Compound, Space group, Case, Theory, Result
LiTi4C3ON, R3m, -, r2SCAN, modulus of rigidity 102 GPa; Young's modulus of elasticity 258 GPa
AgCd3, P63/mmc, (30-31) surface, r2SCAN, surface energy σ 0.69 J m⁻²
Co7Hf2, Fmmm, -, r2SCAN, formation energy per atom -0.21 eV/atom
(0 0 1) Ca2O2F2 surface, C2/m, -, r²SCAN+rVV10, IP 5.26 eV